Computed values

scattering in proportion to the density of states in r2SCAN with spin-orbit coupling gives Ca6CuSn2N (space group Fm-3m) (temperature: 600, doping: 19) a Seebeck coefficient at 600 K and an electron concentration of 10¹⁹ cm⁻³ (scattering rate proportional to the DOS) of -309 μV/K and a Seebeck coefficient α at nh = 10¹⁹ cm⁻³ and T = 600 K with relaxation time τ ∝ 1/DOS of 470 μV/K.